Calculated properties

PBEsol gives a neutral Si vacancy (site 4 of 4) in SiGe [P1] (32-atom cell) an average outward displacement of the defect's nearest neighbors of -0.538 Å and a maximum atomic displacement in the host lattice of 1.990 Å.
PBEsol predicts that a (100) film of NaGa4 (about 8 Å thick, with In for the outermost Ga) has a mean distance to the closest neighbouring atom of 2.715 Å, a vertical distance between the top and bottom atoms of 7.447 Å and a distance from a substituted site to the nearest host atom in the film of 2.706 Å.
MACE-MPA-0 (machine-learned potential) gives zinc-blende SnC [F-43m] a V/N of 16.1 Å3/atom.
PBE+D3(BJ) predicts that TiSSe [P3m1] has a cell length a of 3.418 Å, a lattice parameter c of 5.745 Å, a theoretical density of 4.541 g cm⁻³, a mean distance to the closest neighbouring atom of 2.449 Å and a Se–neighbour distance averaged over the 3 closest atoms of 2.554 Å.
r2SCAN gives In3P2Sb [I-4m2] a cell length a of 4.328 Å, a lattice parameter c of 18.36 Å, a theoretical density of 5.100 g cm⁻³, a mean distance to the closest neighbouring atom of 2.622 Å and a Sb–neighbour distance averaged over the 4 closest atoms of 2.778 Å.
r2SCAN predicts that HfTiZr2O8 [Fmm2] has a cell length a of 7.117 Å, a cell parameter along the b axis of 7.120 Å and a lattice parameter c of 10.43 Å.
r2SCAN predicts that a neutral Se vacancy in hexagonal NiSe [P63/mmc] (32-atom cell) has an electronic density of states near the Fermi level (within about 0.4 eV) of 0.704 states/eV per atom.
PBEsol gives the (110) surface of NbCoPb [F-43m] (8.5 Å film) a mean distance to the closest neighbouring atom of 2.443 Å, a vertical distance between the film's topmost and bottommost nuclei of 7.031 Å and a smallest interatomic separation of 2.319 Å.
TPSS gives HfZr2N3 [P-3m1] an electronic density of states near the Fermi level (within about 0.4 eV) of 0.300 states/eV per atom.
PBE gives CsCl-type HfRu (110) (11.5 Å film) an electronic density of states near the Fermi level (within about 0.2 eV) of 0.607 states/eV per atom.
PBEsol predicts that Rh2O3(II)-type In2O3 (010) (8.4 Å film) has an EA of 6.00 eV. In experiments on In2O3 (Ia-3), the electron affinity is 4.5 eV.
MACE-MPA-0 (machine-learned potential) predicts that HgGeSb2 [R3m] has a V/N of 33.4 Å3/atom.
LDA predicts that Bi substituting for Mg in MgCdTe2 [P3m1] (1 in 9) (remark: doubtful: it includes the strain energy of another functional's geometry) has a substitution energy of 3.15 eV.
PBEsol gives InGaPAs (010) [Pm] (18.3 Å film) an EA of 4.11 eV.
BLYP predicts that WIrO4 (100) [Cmmm] (9.9 Å film) has an electronic density of states near the Fermi level (within about 0.2 eV) of 0.606 states/eV per atom.
PBEsol gives Zr2TiNiSi4 [Pm] an electronic density of states near the Fermi level (within about 0.4 eV) of 0.519 states/eV per atom, an isotropic shear modulus μ (Hill approximation) of 74.38 GPa, an E_Hill of 190.8 GPa and a Poisson's ratio from the Hill-averaged bulk and shear moduli of 0.283.